| formula | space group | system | method | remark | result |
|---|---|---|---|---|---|
| tetragonal TiMnSb | P4/nmm, #129 | (100) face, 8.1 Å thick film | r2SCAN | doubtful | work function φ 4.14 eV |
| orthorhombic SrCaAg4Ge2S8 | P222, #16 | - | PBEsol | - | E_onset (α = 10 μm⁻¹) 2.208 eV; power reflection coefficient at 589 nm 30.86 %; refractive index n (λ = 589 nm) 3.474; k at 589 nm 0.286; refractive index n (λ = 193 nm) 2.016; k at 193 nm 1.917 |
| MgPd3In3 | R-3m | Pb substituting for In, 1 in 12 | PBEsol | - | electronic DOS in a window of about ±0.4 eV centered on the Fermi energy 0.410 states/eV per atom |
| tetragonal TiIrNi2Ge2 | P4mm, #99 | - | BLYP | - | computed bandgap 0.00 eV |
| orthorhombic Ba4Ru3O10 | Cmce, #64 | P_O center (site 1 of 4), 1 out of 20 | r2SCAN | - | electronic DOS in a window of about ±0.4 eV centered on the Fermi energy 0.365 states/eV per atom; spin polarisation in the vicinity of the Fermi level -38.58 %; total magnetization of the cell 5 Bohr magnetons; max. atomic spin moment m_s 0.836 Bohr magnetons |
| Sr2CeIrO6 | P21/c | neutral Sr-on-Ir antisite, 40-atom cell | r2SCAN | - | electronic DOS in a window of about ±0.4 eV centered on the Fermi energy 0.224 states/eV per atom; spin polarisation in the vicinity of the Fermi level -85.17 %; total magnetization of the cell 5 Bohr magnetons; max. atomic spin moment m_s 1.053 Bohr magnetons |
| hexagonal Ta2WMoP4 | P-6m2, #187 | (11-20) face, 8.1 Å thick film | LDA | - | electronic DOS in a window of about ±0.2 eV centered on the Fermi energy 0.849 states/eV per atom |
| monoclinic Ge6Si5C3 | Cm, #8 | N_C center (next to 4 Ge), 1 out of 6 | r2SCAN+SOC | doubtful: it includes the strain energy of another functional's geometry | substitution energy E_sub -0.11 eV |
| trigonal Ba3Sc2TaO9 | P-3m1, #164 | Ba_Sc⁰ center, 30-atom host supercell, chemical potentials taken from the elemental phases | HSE06 | doubtful: it includes the strain energy of another functional's geometry | defect formation enthalpy ΔH_f 5.35 eV |
| monoclinic MgZrTiO5 | Cm, #8 | V_O⁰ center (site 5 of 10), 48-atom host supercell, chemical potentials taken from the elemental phases | SevenNet-l3i5+D3(BJ) (machine-learned potential) | - | defect formation enthalpy ΔH_f 5.45 eV |
| tetragonal Ru2Ni2Cu | I4/mmm, #139 | - | PET-OMat-S (machine-learned potential) | - | C44 147.6 GPa; polycrystalline Poisson's ratio ν (Hill average) 0.280; v_L (polycrystal) 5.893 km s⁻¹; aggregate shear-wave velocity V_S 3.256 km s⁻¹; Θ_D (elastic) 468.4 K |
| rhombohedral Zn7Se5Te2 | R3m, #160 | - | HSE06 | - | computed largest gap near E_F 1.511 eV; computed gap between the highest occupied and lowest unoccupied levels 1.511 eV |
| tetragonal CaMgLaAg | P4mm, #99 | In_Mg center, 1 out of 8 | OFR2 | - | electronic DOS in a window of about ±0.4 eV centered on the Fermi energy 0.866 states/eV per atom |
| orthorhombic Y2GeAs | Cmcm, #63 | - | r2SCAN | - | lattice parameter a 4.205 Å; b-axis length 22.54 Å; unit-cell parameter c 4.030 Å; theoretical density 5.657 g/cm^3; mean nearest-neighbour distance 2.802 Å; minimum interatomic distance 2.781 Å |
| tetragonal CaMnRuSi2 | I-4m2, #119 | (100) face, 4.0 Å thick film | r2SCAN | - | electronic DOS in a window of about ±0.2 eV centered on the Fermi energy 0.517 states/eV per atom; spin polarisation in the vicinity of the Fermi level 32.70 %; max. atomic spin moment m_s 3.956 Bohr magnetons |
| triclinic Ag2Zn2AlGaSe6 | P1, #1 | - | PBEsol | - | cell volume per atom 23.6 Å^3/atom |